* CdLiBO3(001) surface [P-1], 5.5-Å-thick slab: HSE06 average nearest-neighbor distance 1.578 Å, height difference between the highest and lowest nuclei in the film 3.348 Å, minimum interatomic distance 1.362 Å
* SnGeS3 [P2_1/c], two-dimensional crystal, number of layers: 2: r2SCAN+rVV10 average nearest-neighbor distance 2.292 Å, separation of the outermost nuclei along the surface normal 14.39 Å, mean interlayer distance 7.102 Å
* ordered Hf0.5Ti0.5N(100) surface [C2/m], 9.3-Å-thick slab: r2SCAN average nearest-neighbor distance 2.082 Å, height difference between the highest and lowest nuclei in the film 7.701 Å, minimum interatomic distance 1.963 Å
* TiSe2(001) surface [Fd-3m], 7.5-Å-thick slab: r2SCAN average nearest-neighbor distance 2.474 Å, height difference between the highest and lowest nuclei in the film 5.553 Å, minimum interatomic distance 2.430 Å